DFT results

Q: What does r2SCAN+D3(BJ) give for V5Se2S2 in No. 12 (remark: doubtful: it includes the strain energy of another functional's geometry)?
A: The formation enthalpy is -0.94 eV/atom.

Task: estimate the PBEsol+D3(BJ) result for NaPSe3 in No. 2 (remark: doubtful: it includes the strain energy of another functional's geometry).
Answer: formation enthalpy -0.38 eV/atom

Task: estimate the DFT (PBEsol) result for AgAu3Hg4Se3S in No. 1.
Answer: formation enthalpy -0.06 eV/atom

Q: What does r2SCAN meta-GGA give for CrMo3Fe16Rh4 in No. 215 (remark: doubtful)?
A: The formation enthalpy is 0.09 eV/atom.

Task: estimate the DFT-LDA result for bixbyite yttrium(III) oxide (remark: doubtful: it includes the strain energy of another functional's geometry).
Answer: formation enthalpy -4.05 eV/atom
Experimentally, Y2O3 (Ia-3) has a formation enthalpy of -455.4 kcal/mol (cubic, 298 K).

Q: What does HSE06 hybrid DFT give for BaPd8P2 in No. 12 (remark: doubtful: it includes the strain energy of another functional's geometry)?
A: The formation enthalpy is -0.71 eV/atom.

Q: What does PET-OMat-S (machine-learned potential) give for HfZr2SSe3Te2 in Cm (remark: doubtful: it includes the strain energy of another functional's geometry)?
A: The formation enthalpy is -1.22 eV/atom.

Task: estimate the DFT (PBEsol) result for ZrSnTe4 in Imma.
Answer: formation enthalpy -0.45 eV/atom